When the Ni-Nb compound NiNb [Pm3̄m, cubic] is calculated with PBEsol, the density of states within about 0.2 eV of the Fermi level is 1.425 states/eV per atom and the mean Fermi velocity is 3.441 10⁵ m/s. When hexagonal FeGe [P6/mmm] (+2.4% uniaxial strain along [11-20], other dimensions held) is calculated with PBEsol, the density of states within about 0.2 eV of the Fermi level is 0.854 states/eV per atom, the spin polarisation near the Fermi level is -55.19 %, the largest spin moment on one atom is 1.451 μB and the uniaxial stress, positive in tension is 6.541 GPa. Experiment gives unstrained FeGe (hexagonal, P6/mmm) an ordered moment of 1.67 μB (for Fe, 4.2 K). When WTe₂ (tungsten telluride) [Cmce, orthorhombic] (at the lattice parameters of MnTe₂) is calculated with LDA, the density of states within about 0.2 eV of the Fermi level is 0.544 states/eV per atom. We ran WC on W2RuCo5 [Amm2] (+3% uniaxial strain along [010]) and found that its density of states within about 0.2 eV of the Fermi level is 0.917 states/eV per atom. We ran r2SCAN on the Sc-Pt-Au-Cu compound ScPtAuCu [Pmmm, orthorhombic] ((001) in-plane biaxial strain of +1.5%) and found that its density of states within about 0.2 eV of the Fermi level is 0.605 states/eV per atom, its mean Fermi velocity is 4.245 10⁵ m/s, its energy relative to the unstrained cell is 2.414 meV/atom and its mean in-plane stress, positive in tension is 2.066 GPa. We ran LDA on Ag3Cu5 [P2/m] (+1.5% biaxial strain in the (001) plane) (remark: doubtful: the k-mesh, or the interpolation on it, may be too coarse) and found that its density of states within about 0.2 eV of the Fermi level is 0.302 states/eV per atom. When LaZrN₂ (lanthanum zirconium nitride) [R3̄m, rhombohedral] ((0001) in-plane biaxial strain of +0.75%) is calculated with rev-vdW-DF2, the density of states within about 0.2 eV of the Fermi level is 0.273 states/eV per atom, the mean Fermi velocity is 7.289 10⁵ m/s, the energy relative to the unstrained cell is 1.490 meV/atom and the mean in-plane stress, positive in tension is 2.284 GPa. We ran SCAN on Ge₂Hg₂STe₃ [P4/mmm, tetragonal] (at the lattice parameters of Ge₂Sn₂STe₃) and found that its density of states within about 0.2 eV of the Fermi level is 0.257 states/eV per atom. We ran OFR2 on MgCd₂Hg₂Te₅ (magnesium cadmium mercury telluride) [C2/m, monoclinic] (at a pressure of 2 GPa) and found that its density of states within about 0.2 eV of the Fermi level is 0.429 states/eV per atom. When Ti2FeAuCo2Al2 [P-4m2] is calculated with PBEsol (remark: not the ground state), the density of states within about 0.2 eV of the Fermi level is 0.585 states/eV per atom, the spin polarisation near the Fermi level is 11.83 %, the shear modulus (Hill average) is 74.94 GPa, the Young's modulus (Hill average) is 198.0 GPa, the elastic constant C11 is 271.6 GPa and the elastic constant C12 is 107.0 GPa. We ran r2SCAN on GaB2As2Sb [Imm2] (+0.5% biaxial strain in the (100) plane) and found that its density of states within about 0.2 eV of the Fermi level is 0.086 states/eV per atom, its energy relative to the unstrained cell is 0.641 meV/atom and its mean in-plane stress, positive in tension is 1.081 GPa. We ran r2SCAN on the Cu-Co-Pt-Pd compound CuCoPtPd [Pmmm, orthorhombic] and found that its density of states within about 0.2 eV of the Fermi level is 0.617 states/eV per atom, its spin polarisation near the Fermi level is -53.61 % and its largest spin moment on one atom is 2.246 μB. We ran vdW-DF-C09 on the V-Ir compound V₅Ir [Cmmm, orthorhombic] (at a pressure of 6 GPa) and found that its density of states within about 0.2 eV of the Fermi level is 0.761 states/eV per atom. We ran BEEF-vdW on the Cu-Ag-In compound Cu₃AgIn₅ [I4̄m2, tetragonal] (sheared by +4.5% between the [001] and [100] axes) and found that its density of states within about 0.2 eV of the Fermi level is 0.327 states/eV per atom. When the Ti-Fe-Al compound TiFe₃Al₂ [P4/mmm, tetragonal] is calculated with PBEsol+SOC, the density of states within about 0.2 eV of the Fermi level is 0.986 states/eV per atom, the largest spin moment on one atom is 0.932 μB and the largest orbital moment on one atom, in size is 0.052 μB. When SnAu₂GeP₄ [I4̄2m, tetragonal] is calculated with HSE06, the density of states within about 0.2 eV of the Fermi level is 0.289 states/eV per atom. When B2 CoGa [Pm-3m] (-1.5% biaxial strain in the (111) plane) is calculated with HSE06, the density of states within about 0.2 eV of the Fermi level is 0.263 states/eV per atom, the mean Fermi velocity is 3.855 10⁵ m/s, the energy relative to the unstrained cell is 6.131 meV/atom and the mean in-plane stress, positive in tension is -6.002 GPa. We ran optB88-vdW on In₂Sb₂S₃Te₃ [P2/m, monoclinic] (remark: doubtful) and found that its density of states within about 0.2 eV of the Fermi level is 0.262 states/eV per atom. We ran EV93 on HfZr₄N₅ (hafnium zirconium nitride) [I4/mmm, tetragonal] ((001) plane strained biaxially by +2.4%, remaining dimensions unchanged) and found that its density of states within about 0.2 eV of the Fermi level is 0.356 states/eV per atom. We ran LDA on HfTiNi₂Si₂ (hafnium titanium nickel silicide) [Amm2, orthorhombic] ((001) in-plane biaxial strain of -1.5%) and found that its density of states within about 0.2 eV of the Fermi level is 0.541 states/eV per atom. When AlB2-type PuB₂ (+3% strain along [0001], no Poisson relaxation) is calculated with PBEsol+SOC (remark: not the ground state), the density of states within about 0.2 eV of the Fermi level is 1.376 states/eV per atom, the largest spin moment on one atom is 3.276 μB and the largest orbital moment on one atom, in size is 1.768 μB. We ran HSE06 on the Pb-Sn-Bi compound PbSnBi₂ [I4̄2d, tetragonal] and found that its density of states within about 0.2 eV of the Fermi level is 0.523 states/eV per atom. When the Sc-Pt-Au compound ScPtAu₂ [P4/mmm, tetragonal] (at the lattice parameters of ScPtPd₂) is calculated with r2SCAN-L, the density of states within about 0.2 eV of the Fermi level is 0.819 states/eV per atom and the mean Fermi velocity is 3.031 10⁵ m/s. We ran HISS on SnPAs₂ [R3m, rhombohedral] and found that its density of states within about 0.2 eV of the Fermi level is 0.291 states/eV per atom and its mean Fermi velocity is 7.048 10⁵ m/s.